clean Si(100)-p(2×2) buckled-dimer surface after addition of 5.1 HBr per nm², recoil ejection of SiHBr from the surface, 1.18 nm² cell, 0 K, one simulation of a 10.37 eV kick along the outward normal to the whole SiHBr unit, which is anchored by 2 Si-Si bonds and whose Si sits 2.12 Å below the top atom by r2SCAN molecular dynamics -> SiHBr displacement along the outward normal at t = 121.1 fs 3.52 Å, SiHBr displacement along the outward normal at t = 147.5 fs 4.03 Å